Simulation summary

RPBE + harmonic transition-state theory on rescaled rev-vdW-DF2 geometries and vibrations run on inward Cl diffusion step at the NiSi(111) surface terminated by Ni and Si, axes b < a < c, 1.3 Cl atoms/nm², from its most stable site on the surface to that 2.15 to 4.3 Å deep (remark: not checked against measurements; a whole plane shifted sideways, so it may depend on the slab's size; rough, as the saddle is mainly a motion of other atoms; the saddle leads to a state with a displaced host atom) finished: log10 of the rate constant in s⁻¹ (200 °C) = -62.1, log10 of the rate constant in s⁻¹ (300 °C) = -49.2, log10 of the rate constant in s⁻¹ (400 °C) = -40.1
LAK on r2SCAN geometries run on amorphous In-Ga oxide (In:Ga = 1:2), Ga atom (neighbours O at 1.80, 1.93 and 1.97 Å; nearest metal Ga at 2.90 Å; 1.71 Å from the defect) with the most spin in its sphere at an O vacancy with one H 2.4 Å away (charge 0; as H on metal; the missing O was bonded to 2 In and 1 Ga; the metals nearest to the vacant site are Ga at 1.7 Å, In at 2.0 Å, In at 2.6 Å, In at 3.1 Å and Ga at 3.5 Å) (remark: a learned potential made the glass; this form is never the stable one in HSE06) finished: net s spin on the atom (in its PAW sphere) = 0.175 electrons, net p spin on the atom (in its PAW sphere) = 0.126 electrons, net d spin on the atom (in its PAW sphere) = -0.001 electrons
HSE run on HZO (Cmmm), Cu at the Hf position (remark: this method missed its lab check on levels) finished: emission width at 300 K (hole capture at charge -3) = 0.69 eV
r2SCAN molecular dynamics run on rearranged form of bare β-Si3N4(0001), one impact of a neutral 25 eV N atom, incident along the normal, on a line that passes 1.78 Å from N 0.8 Å below the top and 0.46 Å from Si 1.9 Å below the top, slab at 0 K (remark: one trajectory, not a mean) finished: kinetic energy of the atoms that stay (at the run's end, after 237 fs) = 6.43 eV, gain in potential energy (at the run's end, after 237 fs) = 4.09 eV, energy carried off by the damping that stands for the surrounding solid (at the run's end, after 237 fs) = 14.41 eV